compound, symmetry, method, per-atom electron population of the occupied F(2p) states, VBM-referenced center of mass of the occupied F 2p partial DOS [eV]
AsIF₈, "C2/c, #15", r2SCAN+rVV10, 5.5, -4.00